DFT results

At the r2SCAN meta-GGA level, interstitial Mn in organosilicate glass (SiCOH) with a CH3/Si ratio of 2/3 (in charge state +1, mean value across supercells) (remark: the glass is a bond-switching model) shows a Bader charge of manganese (Mn) at the saddle point of the diffusion hop of 0.93 e, a total magnetization at the diffusion saddle point of 5.5 μ_B, a nearest-neighbor distance of Mn at the transition state of migration of 2.19 Å and an elastic strain energy of the glass network at the migration transition state of 0.81 eV.
According to r2SCAN meta-GGA, manganese hopping between interstitial positions in ZrSi2 in Cmcm (with b the longest axis and c the shortest) has a net Bader charge of the Mn atom in the transition state of 0.11 e, a local magnetic moment on Mn in the transition state of 3.06 μ_B, a saddle-point relaxation volume of 16.1 Å³, a shortest Mn–Si separation in the transition-state geometry of 2.32 Å and a shortest Mn–Zr separation in the transition-state geometry of 2.68 Å.
At the r2SCAN meta-GGA level, the point defect Mn_Pd in Pd2Si in P-62m (lowest-energy inequivalent site) shows a q_Bader(Mn) of 0.95 e, a magnetic moment on the Mn atom of 4.05 μ_B, a trace of the relaxation volume tensor of 1.6 Å³, a nearest Mn–Si separation of 2.71 Å and a nearest Mn–Pd separation of 2.75 Å.